Computed values

We ran a mean-field microkinetic model on optB88-vdW//rev-vdW-DF2 (worse than guessing on published processes) on the thermal Pt ALD recipe on Pt(111) with Pt(CH3)2(cycloocta-1,5-diene) dosed first and HCOOH second (doses: 10 Pa for 2 s then 100 Pa for 10 s, with 5 s purges, cod: 1,5-cyclooctadiene) (remark: this model missed its lab check; the precursor already loosens a ligand as it lands; the model has no sink for the precursor's carbon, so any that stays limits growth; no growth of Pt, with solid C favoured; that may be false, as this functional puts deposition too far uphill) and found that its net Pt loading per cycle at T = 100 °C is 0.00 atoms/nm², its net Pt loading per cycle at T = 200 °C is 0.00 atoms/nm², its net Pt loading per cycle at T = 300 °C is 0.00 atoms/nm² and its net Pt loading per cycle at T = 400 °C is 0.00 atoms/nm².